{"formula": "amorphous indium gallium zinc oxide with an atomic ratio of In:Ga:Zn = 1:4:1", "case": "Ga atom (bonded to 4 O; 3.31 Å from the defect) at interstitial H (charge -1; as H on metal; nearest metals Ga at 1.5 Å, Zn at 1.7 Å, Ga at 2.9 Å, Ga at 3.3 Å and Ga at 3.4 Å)", "xc": "LAK on r2SCAN geometries", "remark": "such values missed their lab check; a learned potential made the glass; usually not the lowest form at this charge", "quadrupole coupling C_Q of ⁷¹Ga [MHz]": -23.6}
{"formula": "amorphous indium gallium zinc oxide with an atomic ratio of In:Ga:Zn = 2:1:2", "case": "Ga atom (bonded to 5 O; 3.94 Å from the defect) at interstitial H (charge +1; as a hydroxyl; nearest metals In at 2.5 Å, Zn at 2.7 Å, In at 2.8 Å, Ga at 2.9 Å and In at 3.1 Å)", "xc": "DFT (r2SCAN)", "remark": "such values missed their lab check; a learned potential made the glass", "quadrupole coupling C_Q of ⁷¹Ga [MHz]": 12.2, "field-gradient asymmetry η": 0.82}
{"formula": "amorphous In-Ga-Zn oxide (In:Ga:Zn = 1:3:2)", "case": "Ga atom (bonded to 4 O; 3.85 Å from the defect) at an O vacancy holding two H (charge +2; as one H on metal and a hydroxyl; the missing O was bonded to 1 Ga and 3 Zn; nearest metals Ga at 1.7 Å, Zn at 2.1 Å, Zn at 2.2 Å, Zn at 2.7 Å and Ga at 3.0 Å)", "xc": "LAK on r2SCAN geometries", "remark": "such values missed their lab check; a learned potential made the glass; includes a lasting rearrangement of the glass", "quadrupole coupling C_Q of ⁷¹Ga [MHz]": -15.5}
{"formula": "a-InGaZnO4 (cooling rate 270 K/ps)", "case": "Ga atom (bonded to 5 O; 3.98 Å from the defect) at an O vacancy holding two H (charge +2; as one H on metal and a hydroxyl; the missing O was bonded to 3 Zn; nearest metals Zn at 1.8 Å, Zn at 2.2 Å, Zn at 2.5 Å, Zn at 3.2 Å and In at 3.7 Å)", "xc": "LAK on r2SCAN geometries", "remark": "such values missed their lab check; a learned potential made the glass", "quadrupole coupling C_Q of ⁷¹Ga [MHz]": 13.9}
{"formula": "amorphous indium gallium zinc oxide with an atomic ratio of In:Ga:Zn = 1:2:1", "case": "Ga atom (neighbours O at 1.81, 1.84 and 1.85 Å; H at 1.74 Å; nearest metal In at 3.04 Å; 1.74 Å from the defect) at an O vacancy holding one H (charge +1; as H on metal; the missing O was bonded to 1 In and 2 Ga; nearest metals Ga at 1.9 Å, In at 2.0 Å, Ga at 2.9 Å, In at 3.1 Å and Zn at 3.3 Å)", "xc": "LAK on r2SCAN geometries", "remark": "such values missed their lab check; a learned potential made the glass; includes a lasting rearrangement of the glass", "quadrupole coupling C_Q of ⁷¹Ga [MHz]": 28.8, "field-gradient asymmetry η": 0.51}
{"formula": "amorphous ternary oxide containing indium and gallium in a mole ratio of 1 to 1", "case": "Ga atom (bonded to 4 O at 1.84 to 1.89 Å) (the lower in coupling of 2 such), defect-free, quenched sample 4", "xc": "r2SCAN with semicore states", "remark": "such values missed their lab check; a learned potential made the glass", "quadrupole coupling C_Q of ⁷¹Ga [MHz]": -21.5}
{"formula": "Ga2O3 in the amorphous state", "case": "Ga atom (bonded to 4 O; 2.43 Å from the defect) at an O vacancy holding two H (charge +2; as one H on metal and a hydroxyl; the missing O was bonded to 3 Ga; nearest metals Ga at 1.8 Å, Ga at 1.9 Å, Ga at 2.4 Å, Ga at 3.1 Å and Ga at 3.5 Å)", "xc": "LAK on r2SCAN geometries", "remark": "such values missed their lab check; a learned potential made the glass", "quadrupole coupling C_Q of ⁷¹Ga [MHz]": -13.2}
{"formula": "amorphous In-Ga oxide (In:Ga = 1:5)", "case": "Ga atom (bonded to 4 O; 3.47 Å from the defect) at an O vacancy holding one H (charge +1; as H on metal; the missing O was bonded to 3 Ga; nearest metals Ga at 1.8 Å, Ga at 1.8 Å, Ga at 2.2 Å, Ga at 3.5 Å and Ga at 3.9 Å)", "xc": "DFT (r2SCAN)", "remark": "such values missed their lab check; a learned potential made the glass; the sign means little, as η is near 1", "quadrupole coupling C_Q of ⁷¹Ga [MHz]": 18.9, "field-gradient asymmetry η": 0.98}
{"formula": "amorphous indium gallium zinc oxide with an atomic ratio of In:Ga:Zn = 1:1:2", "case": "Ga atom (bonded to 4 O at 1.83 to 1.88 Å), defect-free, quenched sample 5", "xc": "r2SCAN with semicore states", "remark": "such values missed their lab check; a learned potential made the glass", "quadrupole coupling C_Q of ⁷¹Ga [MHz]": -10.2}
{"formula": "amorphous ternary oxide containing indium and gallium in a mole ratio of 3 to 1", "case": "Ga atom (bonded to 4 O; 3.82 Å from the defect) at an O vacancy (charge 0; the missing O was bonded to 3 In and 1 Ga; nearest metals In at 1.9 Å, In at 2.2 Å, In at 2.5 Å, Ga at 3.1 Å and Ga at 3.5 Å)", "xc": "LAK on r2SCAN geometries", "remark": "such values missed their lab check; a learned potential made the glass; it may ionize in a larger cell; includes a lasting rearrangement of the glass", "quadrupole coupling C_Q of ⁷¹Ga [MHz]": -8.6}
{"formula": "amorphous In-Ga-Zn oxide (In:Ga:Zn = 4:1:1)", "case": "Ga atom (bonded to 5 O; 3.35 Å from the defect) at interstitial H (charge -1; as H on metal; nearest metals In at 1.8 Å, Zn at 2.1 Å, In at 2.6 Å, Zn at 2.8 Å and In at 3.0 Å)", "xc": "HSE06 on r2SCAN geometries", "remark": "such values missed their lab check; a learned potential made the glass; usually not the lowest form at this charge", "quadrupole coupling C_Q of ⁷¹Ga [MHz]": 24.1}
{"formula": "amorphous indium gallium zinc oxide with an atomic ratio of In:Ga:Zn = 2:1:1", "case": "Ga atom (bonded to 4 O; 2.61 Å from the defect) at an O vacancy holding one H (charge -1; as H on metal; the missing O was bonded to 2 Ga and 1 Zn; nearest metals Ga at 1.7 Å, Ga at 1.9 Å, Zn at 2.4 Å, Ga at 2.6 Å and Ga at 3.7 Å)", "xc": "LAK on r2SCAN geometries", "remark": "such values missed their lab check; a learned potential made the glass; the structure isn't a minimum in HSE06; metals trap two of the electrons, and in HSE06 such forms are almost never as stable as charge +1", "quadrupole coupling C_Q of ⁷¹Ga [MHz]": -16.8}
{"formula": "amorphous In-Ga-Zn oxide (In:Ga:Zn = 1:1:4)", "case": "Ga atom (with a share of the trapped electrons; neighbours O at 1.88, 1.96 and 2.00 Å; nearest metal In at 2.77 Å; 4.32 Å from the defect) at an O vacancy holding one H (charge -1; as H on metal; the missing O was bonded to 1 In and 2 Zn; nearest metals Zn at 1.9 Å, Zn at 1.9 Å, In at 2.5 Å, Zn at 3.0 Å and Ga at 3.1 Å)", "xc": "LAK on r2SCAN geometries", "remark": "such values missed their lab check; a learned potential made the glass; metals trap two of the electrons, and in HSE06 such forms are almost never as stable as charge +1; includes a lasting rearrangement of the glass", "quadrupole coupling C_Q of ⁷¹Ga [MHz]": -19.5, "field-gradient asymmetry η": 0.62}
{"formula": "amorphous ternary oxide containing gallium and zinc in a mole ratio of 1 to 2", "case": "Ga atom (bonded to 4 O at 1.80 to 1.91 Å), defect-free, quenched sample 2", "xc": "HSE06 on r2SCAN geometries", "remark": "such values missed their lab check; a learned potential made the glass", "quadrupole coupling C_Q of ⁷¹Ga [MHz]": -19.8}
{"formula": "amorphous indium gallium zinc oxide with an atomic ratio of In:Ga:Zn = 2:2:1", "case": "Ga atom (bonded to 4 O at 1.80 to 1.87 Å), defect-free, quenched sample 2", "xc": "HSE06 on r2SCAN geometries", "remark": "such values missed their lab check; a learned potential made the glass; the sign means little, as η is near 1", "quadrupole coupling C_Q of ⁷¹Ga [MHz]": 15.2}
{"formula": "amorphous indium gallium zinc oxide with an atomic ratio of In:Ga:Zn = 4:2:3", "case": "Ga atom (bonded to 4 O; 3.33 Å from the defect) at interstitial H (charge +1; as a hydroxyl; nearest metals Zn at 2.5 Å, In at 2.6 Å, In at 2.9 Å, In at 3.1 Å and Ga at 3.2 Å)", "xc": "HSE06 on r2SCAN geometries", "remark": "such values missed their lab check; a learned potential made the glass", "quadrupole coupling C_Q of ⁷¹Ga [MHz]": 17.5}